Computed values

With rVV10, we obtain for Br4F4Pb3Sn (Cm) (+0.8% [010] uniaxial strain) a ΔE vs. the undeformed cell of 0.273 meV/atom and a uniaxial normal stress (compression negative) of 0.411 GPa. With MACE-MPA-0 (machine-learned potential), we obtain for Al2AsSb (R3m) (+3% uniaxial strain along [0001]) a ΔE vs. the undeformed cell of 6.571 meV/atom and a uniaxial normal stress (compression negative) of 2.630 GPa. With PBEsol+D3(BJ), we obtain for AlCdSbSe (R3m) (under biaxial strain of -1% in the (0001) plane) a ΔE vs. the undeformed cell of 1.998 meV/atom and a ⟨σ∥⟩ (tension positive) of -1.073 GPa. With PET-OMAD-S (machine-learned potential), we obtain for AlAs2B (P-4m2) ((100) in-plane biaxial strain of -3%, no out-of-plane cell relaxation) a ΔE vs. the undeformed cell of 24.82 meV/atom and a ⟨σ∥⟩ (tension positive) of -7.891 GPa. Calculations on wurtzite GaAs (P63mc) (-3% biaxial strain in the (11-20) plane) with GFN1-xTB (tight binding) yield a ΔE vs. the undeformed cell of 14.83 meV/atom and a ⟨σ∥⟩ (tension positive) of -3.298 GPa. With SevenNet-0 (machine-learned potential), we obtain for Pb5Se4Te (C2/m) (uniaxially strained by +1.5% along [001], zero transverse strain) a ΔE vs. the undeformed cell of 1.197 meV/atom and a uniaxial normal stress (compression negative) of 0.808 GPa. With PET-OMAD-S (machine-learned potential), we obtain for Hf2S6Zr (Cm) (uniaxially strained by +2% along [100], zero transverse strain) a ΔE vs. the undeformed cell of 3.574 meV/atom and a uniaxial normal stress (compression negative) of 2.566 GPa. Calculations on PtS4Se2Sn2 (C2/m) (under biaxial strain of +0.5% in the (100) plane) with rVV10 yield a ΔE vs. the undeformed cell of 0.218 meV/atom and a ⟨σ∥⟩ (tension positive) of 0.296 GPa.